Computed values

formula; symmetry; method; remark; ΔH_mix relative to Ti2N2O (Cmc21) and Ge2N2O (Cmc21) [meV per atom]
TiGe3N4O2; P1; AM05; doubtful: it includes the strain energy of another functional's geometry; 24.90